{"compound": "breaking of the germanium-germanium bond in Ge(GeH3)(OH)2-GeH3 (a molecular model of germanium) by the HF2⁻ ion in water", "system": "no further explicit waters, etchant at 1 mol/L, associative path", "method": "r2SCAN-D4/SMD//B3LYP-D4", "remark": "this method missed its lab check; with so few waters the barrier may be far off; ωB97M-V's barriers for Ge and SiGe are far above those from measured etch rates", "Gibbs energy barrier at 25 °C (largest rise from the reactants or any minimum reached first) [kJ/mol]": 96.4, "log10 of the Eyring rate per bond in s⁻¹ (25 °C, 1 mol/L of etchant)": -4.1}
{"compound": "ordered In0.25Al0.75P", "space_group": "P-43m", "system": "Na_Al, an ordered alloy", "method": "DD-RSH-CAM", "distance from the Na atom to its nearest neighbour, Al (charge +4) [Å]": 2.58, "displacement of the Na atom from the lattice site (charge +4) [Å]": 2.50, "distance from the Na atom to its nearest neighbour, P (charge +1) [Å]": 2.72, "displacement of the Na atom from the lattice site (charge +1) [Å]": 0.22, "distance from the Na atom to its nearest neighbour, P (charge 0) [Å]": 2.65, "displacement of the Na atom from the lattice site (charge 0) [Å]": 0.31}
{"compound": "silicon (amorphous, hydrogenated, 10 at.% H, cell formula H12Si108)", "system": "reaction Si-H + HBr → Si-Br + H2 of one molecule with one Si-H bond, at one 1.5 Å bond picked as typical, with the attacked Si bonded to 2 H and 2 Si, and the leaving H to 1 Si", "method": "r2SCAN+rVV10", "remark": "a learned potential made the glass; some cells of the glass have a lower form; the molecule splits at another bond first", "zero-point correction to the reaction energy (from the free gas and the empty glass, with the by-product removed to the gas) [eV]": -0.07}
{"compound": "amorphous In-Ga-Zn oxide (In:Ga:Zn = 1:1:4)", "system": "O atom (neighbours Zn at 1.94 Å (which has 4 O), Ga at 1.99 Å (4 O), Zn at 2.09 Å (4 O), In at 2.16 Å (5 O); 2.35 Å from the defect) at an O vacancy holding one H (charge +1; as H on metal; the missing O was bonded to 2 Ga and 2 Zn; nearest metals Ga at 1.8 Å, Ga at 1.9 Å, Zn at 2.5 Å, Zn at 2.7 Å and Zn at 3.3 Å)", "method": "r2SCAN", "remark": "not checked against measurements; a learned potential made the glass; includes a lasting rearrangement of the glass; without the cell's charged background, about 0.2 eV higher per unit of positive charge; with the core hole its sign may differ", "initial-state O 1s binding-energy shift (relative to its element's mean in the defect-free film) [eV]": 0.62, "initial-state O 1s binding-energy shift (relative to the same atom without the defect) [eV]": 0.70}
{"compound": "hydroxylated α-cristobalite SiO2(101) (single silanols, 4.9 OH/nm²)", "system": "Cl atom (in Cl2H2NV; bonded to V; one of 2 alike) of the adsorbed product of the step O-VCl3* + NH3 → O-VCl2(NH2)* + HCl (earlier: VCl4 binds at O-H and loses Cl as HCl), coverage 0.61 per nm²", "method": "r2SCAN ΔSCF on r2SCAN+rVV10 geometries", "remark": "its lab check passed, but had no case like this; the product may have lower forms", "core-level Cl 2p3/2 binding energy (from the vacuum level of the adsorbate-free surface, calibrated to one measured line) [eV]": 204.89}
{"compound": "silicon carbodiimide nitride (Si2CN4)", "space_group": "Aea2", "system": "Mo_i", "method": "r2SCAN with HSE06 band edges", "remark": "a lower state may be missing", "zero phonon line (electron capture at charge +1) [eV]": 3.63, "relaxation energy (electron capture at charge +1) [eV]": 1.21, "mean phonon energy (electron capture at charge +1) [meV]": 66, "lower bound on the Huang Rhys factor (electron capture at charge +1)": 18.4, "classical barrier to nonradiative capture (electron capture at charge +1) [eV]": 1.22, "emission width at 300 K (electron capture at charge +1) [eV]": 0.72}
{"compound": "amorphous In-Zn oxide (In:Zn = 2:1)", "system": "O atom (bonded to 2 In and 2 Zn; 2.58 Å from the defect) at an O vacancy holding one H (charge -1; as H on metal; the missing O was bonded to 4 In; nearest metals In at 2.0 Å, In at 2.2 Å, In at 2.3 Å, In at 2.6 Å and Zn at 3.5 Å)", "method": "HSE06 on r2SCAN geometries", "remark": "such values missed their lab check; a learned potential made the glass; it may ionize in a larger cell; metals trap two of the electrons, and in HSE06 such forms are almost never as stable as charge +1", "quadrupole coupling C_Q of ¹⁷O [MHz]": 3.31}
{"compound": "cubic yttrium(III) oxide", "system": "Sb_Y, charge +1, spin 1/2, on the Y site with 6 O at a mean 2.28 Å, about C3 symmetry, nucleus: Y with 6 O at 2.24 to 2.33 Å, 4.01 Å from the atom with the most spin, mean of 3 alike", "method": "PBEsol on HSE06 geometries", "remark": "this charge is never the stable one; the isotropic part lacks core polarization", "isotropic ⁸⁹Y hyperfine coupling a [MHz]": -2.73, "axial ⁸⁹Y hyperfine coupling b (A∥ = a + 2b) [MHz]": -0.33}
{"compound": "near-interfacial F_i defect in an a-HfO2/a-InGaZn4O7 stack", "system": "4.6 Å into the amorphous HfO2 from interface 1, bonded to 2 Hf at charge +1, bonded to 3 Hf at charge -1", "method": "HISS", "remark": "one site in one model; a metastable level in HSE06; includes a wider rearrangement of the stack; involves a charge at which the stack's own anions bond to each other; its depth differs with its charge; the same calculation in HSE06 missed its lab check", "transition level above valence band of amorphous InGaZn4O7 (+1/0) [eV]": 2.12}
{"compound": "elemental silicon (Si)", "system": "In_Si-Ni_i, net spin 0 μB at charge +1 and 1 μB at charge 0", "method": "DD-r2SCAN", "remark": "such values missed their lab check", "relaxation energy (charge +1, from the geometry of charge 0) [eV]": 0.07, "Huang Rhys factor (charge +1, from the geometry of charge 0)": 3.1, "effective phonon energy (charge +1, along the +1/0 configuration coordinate) [meV]": 23, "relaxation energy (charge 0, from the geometry of charge +1) [eV]": 0.08, "Huang Rhys factor (charge 0, from the geometry of charge +1)": 3.3, "effective phonon energy (charge 0, along the +1/0 configuration coordinate) [meV]": 24}
{"compound": "SiHCl2 adsorbed on the Si-terminated Mo3Si(110) surface precovered with 8.9 Si atoms/nm²", "system": "1.35 nm² cell", "method": "rev-vdW-DF2", "shortest bond from adsorbate Si to surface Si [Å]": 2.34, "longest Cl-Si bond length within the adsorbate [Å]": 2.07, "Si-H bond length within the adsorbate [Å]": 1.49}
{"compound": "a-Y2Si2O7", "system": "one N2 molecule, at one cell's bottleneck, in a ring of 2 Y, 3 Si and 5 O atoms, centred 1.1 Å from the nearest atom of the undisturbed glass, closest contact N to O 2.23 Å", "method": "r2SCAN+rVV10", "remark": "a learned potential made the glass; bonds of the glass change; a lower path may be missing", "length of the hop over the barrier [Å]": 3.9, "largest net move of an atom of the glass in the hop over the barrier [Å]": 1.5, "barrier of that single hop from its shallower side (at coarser settings) [eV]": 0.68, "barrier of that single hop from its deeper side (at coarser settings) [eV]": 2.95}
{"compound": "the reaction TiCpCl* → TiCl* + (Cp)* on Si/Ti-terminated C54-TiSi2(131) (axes a < b < c)", "method": "r2SCAN+rVV10//rev-vdW-DF2", "remark": "this method puts whole depositions too far uphill", "reaction energy (each species adsorbed separately) [eV]": 0.96}
{"compound": "rutile germanium oxide", "system": "Cr_Ge, charge +1, spin 1/2, about D2h symmetry, nucleus: O with 3 Ge at 1.88 to 1.90 Å, 3.44 Å from the atom with the most spin, mean of 4 alike", "method": "HSE06", "principal ¹⁷O hyperfine value (smallest in size) [MHz]": -1.39, "principal ¹⁷O hyperfine value (middle in size) [MHz]": -2.10, "principal ¹⁷O hyperfine value (largest in size) [MHz]": -3.89, "core-polarization part of the isotropic ¹⁷O hyperfine coupling [MHz]": -0.02}
{"compound": "tantalum mononitride (TaN)", "space_group": "P-6m2", "system": "V_N–Cl complex, Cl next to 6 Ta and 8 N, including the vacancy's formation, Cl taken from HCl with release of H2, removed N referred to the pure element", "method": "r2SCAN+rVV10 on rescaled r2SCAN geometries", "remark": "not checked against measurements", "solution energy (without zero-point energy) [eV]": 6.64, "solution energy (with zero-point energy from r2SCAN) [eV]": 6.67}
{"compound": "zirconium disilicide (ZrSi2)", "space_group": "Cmcm", "system": "vacancy-mediated Pd diffusion, on Zr's site, paired with a vacancy of Zr, axes c < a < b, rich limits set by the pure elements or spontaneous vacancies, ignoring other compounds", "method": "RPBE on r2SCAN geometries", "remark": "the same calculation in r2SCAN missed its lab check; diffusion in real samples may be far faster", "activation energy of diffusion with equilibrium vacancies (Zr-rich) [eV]": 6.43, "activation energy of diffusion with equilibrium vacancies (Si-rich) [eV]": 4.77}
{"compound": "H2O* + O* → 2 OH* on Ir(211) with 9.1 O·nm⁻² preadsorbed", "system": "1.09 nm² cell", "method": "r2SCAN+rVV10//rev-vdW-DF2", "remark": "not checked against measurements; the layer rearranges into a higher form than its reference, and a lower one may exist; the layer has a lower arrangement that the search missed; the search may have missed a lower arrangement of the layer", "reaction energy (each species adsorbed separately) [eV]": -0.01}
{"compound": "a-InGaO (In:Ga = 1:5)", "system": "O atom (bonded to 1 In and 2 Ga at 1.86 to 2.11 Å) (the higher in coupling of 2 such), defect-free, quenched sample 4", "method": "r2SCAN", "remark": "such values missed their lab check; a learned potential made the glass", "quadrupole coupling C_Q of ¹⁷O [MHz]": 4.88, "field-gradient asymmetry η": 0.24}
{"compound": "niobium disilicide (NbSi2)", "space_group": "P6_222", "system": "W_Si, rich limits set by the pure elements or spontaneous vacancies, ignoring other compounds", "method": "RPBE on r2SCAN geometries", "remark": "not checked against measurements", "solution energy (Nb-rich, W from bulk W) [eV]": 1.78, "solution energy (Si-rich, W from bulk W) [eV]": 2.57}
{"compound": "Si–O bond-breaking reaction in the etching of SiO2 by aqueous HF2⁻ with NH4⁺, modeled by the Si(OSiH3)(OH)2-OH cluster", "system": "3 further explicit waters, etchant at 1 mol/L, its parts already together, associative path", "method": "ωB97M-V/C-PCM//B3LYP-D4", "remark": "this method missed its lab check", "Gibbs energy of the reactant complex relative to the separated reactants (25 °C) [kJ/mol]": 10.0, "Gibbs energy of the first transition state relative to the separated reactants (Si-F forms and H transfer, 25 °C) [kJ/mol]": 47.1, "Gibbs energy of the first intermediate relative to the separated reactants (adduct, 25 °C) [kJ/mol]": 32.8, "Gibbs energy of the second intermediate relative to the separated reactants (adduct, 25 °C) [kJ/mol]": 27.0, "Gibbs energy of the third intermediate relative to the separated reactants (adduct, 25 °C) [kJ/mol]": 29.3, "Gibbs energy of the third transition state relative to the separated reactants (Si-O breaks, 25 °C) [kJ/mol]": 34.7}
{"compound": "gaseous SiHCl2", "system": "name: dichlorosilyl radical", "method": "binary-encounter-Bethe (BEB) theory on G0W0 levels//ωB97X-D3(BJ)", "remark": "not checked against measurements", "electron energy at the peak of the ionization cross section [eV]": 65}
{"compound": "phosphorus substituted on an Si site at the coincidence interface of Pnma NiSi(010) with Ta-terminated TaN(0001) in the WC structure", "system": "one solute atom per 1.42 nm², matched at 5:19 surface cells, rotated by 7.4°, TaN strained by 3.5% and -3%", "method": "PBEsol", "remark": "not checked against measurements; an idealized interface, with no sites tried inside the TaN", "segregation energy from a substitutional site in bulk NiSi (negative if bound) (most stable site) [eV]": -0.38}
{"compound": "reaction ZrCpCl3(g) + 99/16 [Al(CH3)2Cl]2(g) → ZrAl3(s) + 17/4 Al(CH3)2Cp(g) + 41/8 AlCl3(g) + 65/4 H2(g)", "method": "RPBE//rev-vdW-DF2", "remark": "this method missed its lab check, putting depositions too far uphill", "electronic reaction energy [eV]": 17.94, "reaction free energy with each gas at 1 bar (200 °C) [eV]": 5.10, "reaction free energy with each gas at 1 bar (300 °C) [eV]": 3.03, "reaction free energy with each gas at 1 bar (400 °C) [eV]": 0.96}
{"compound": "Ni replacing Sc at the coincidence interface of Al3Sc(111) with O-terminated α-quartz SiO2(0001)", "system": "one solute atom per 0.87 nm², matched at 3:4 surface cells, rotated by 30°, SiO2 strained by 1.7% and 1.7%", "method": "r2SCAN", "remark": "not checked against measurements; an idealized interface, with no sites tried inside the SiO2; the partner has distorted; a lower structure may exist; the solute relaxes over 1 Å off that site", "segregation energy from a substitutional site in bulk Al3Sc (negative if bound) (most stable site) [eV]": -1.27}
{"compound": "a-GaZnO (Ga:Zn = 1:5)", "system": "O atom (bonded to 1 Ga and 3 Zn; 3.20 Å from the defect) at interstitial H (charge -1; as a hydroxyl; nearest metals Zn at 2.5 Å, Zn at 2.6 Å, Zn at 2.7 Å, Zn at 2.8 Å and Zn at 2.9 Å)", "method": "r2SCAN", "remark": "such values missed their lab check; a learned potential made the glass; metals trap two of the electrons, and in HSE06 such forms are almost never as stable as charge +1; includes a lasting rearrangement of the glass", "quadrupole coupling C_Q of ¹⁷O [MHz]": -3.36, "field-gradient asymmetry η": 0.67}
{"compound": "one O atom on free-standing monolayer 1H-WSe2 with one Se vacancy in the upper face", "method": "rev-vdW-DF2 on r2SCAN+rVV10 geometries", "remark": "r2SCAN+rVV10 missed the one such barrier measured; the highest hop lies on one face, not in the crossing; partly strain, at r2SCAN+rVV10's lattice constant", "energy relative to the free atom (at the transition state for passing through) [eV]": -1.38, "energy relative to ½ O2 (at the transition state for passing through) [eV]": 1.68, "energy relative to an adatom on the pristine sheet (at the transition state for passing through) [eV]": 1.34}
{"compound": "low-density non-crystalline InGaZnO4 (mass density 5.53 g/cm³)", "system": "Zn atom (bonded to 4 O; 1.51 Å from the defect) at an O vacancy (charge +2; the missing O was bonded to 1 In, 1 Ga and 2 Zn; nearest metals Zn at 1.5 Å, Ga at 2.3 Å, In at 2.4 Å, Ga at 3.2 Å and Zn at 3.3 Å)", "method": "HSE06 on r2SCAN geometries", "remark": "such values missed their lab check; a learned potential made the glass", "quadrupole coupling C_Q of ⁶⁷Zn [MHz]": -17.8}
{"compound": "amorphous In-Ga-Zn oxide (In:Ga:Zn = 1:4:1)", "system": "Ga atom (bonded to 5 O; 3.87 Å from the defect) at interstitial H (charge -1; as a hydroxyl; nearest metals Ga at 2.4 Å, Zn at 2.5 Å, Ga at 2.8 Å, In at 2.8 Å and Zn at 3.0 Å)", "method": "LAK on r2SCAN geometries", "remark": "such values missed their lab check; a learned potential made the glass; metals trap two of the electrons, and in HSE06 such forms are almost never as stable as charge +1", "quadrupole coupling C_Q of ⁷¹Ga [MHz]": -7.5}
{"compound": "chlorinated α-Al2O3(0001), with 5.1 terminal Cl and 5.1 bridging OH per nm²", "system": "reaction O-H* + ZrCp(NMe2)3 → O-Zr(C5H5)(NMe2)2* + HNMe2 (first ligand exchange), 1.37 nm² cell", "method": "r2SCAN+rVV10", "remark": "not checked against measurements", "reaction energy (from the separated reactants to the adsorbed products, before desorption) [eV]": 1.32}
{"compound": "(Nd, Al) co-substituted perovskite SrTiO3 (1 Nd on Sr sites and 1 Al on Ti sites per 8 formula units)", "system": "one quasi-random cell, stress-free, space group P1, pseudocubic axes a ≤ b ≤ c", "method": "LDA", "remark": "not checked against measurements; the cell is polar, so this may be a frozen ferroelectric's response; omits the quantum motion that keeps real SrTiO3 non-polar; includes local shifts around the defects", "ionic polarization from formal charges [μC/cm²]": 3.8}
{"compound": "Mo(110)/m-HfO2(010)/Mo(110) MIM stack", "system": "O atom (bonded to 4 Hf at 2.10 to 2.33 Å; 2.4 Å from the defect's centre; 4.1 Å into the monoclinic HfO2(010) from the electrode's outer plane) at H on O's site (1.8 Å into the monoclinic HfO2(010) from the electrode's outer plane) in a stack", "method": "PBEsol ΔSCF on r2SCAN geometries", "remark": "atoms' shifts narrowly missed their lab check; one small model of the interface; atoms move off their sites; the oxide's binding energies are probably too high", "core-level O 1s binding energy (from the Fermi level, calibrated to one measured line) [eV]": 531.30}
{"compound": "SiH2I/RhSi(011) (MnP-type, b < a < c setting, Si-terminated) with 20.2 Rh/nm² preadsorbed", "system": "1.58 nm² cell", "method": "rev-vdW-DF2", "remark": "this method missed its lab check on clean surfaces; an adsorbed state may be short-lived", "formation energy (against SiH4(g), HI(g) and H2(g)) [eV]": -3.88, "change in adsorption energy from the clean surface (positive if weaker) [eV]": -1.56}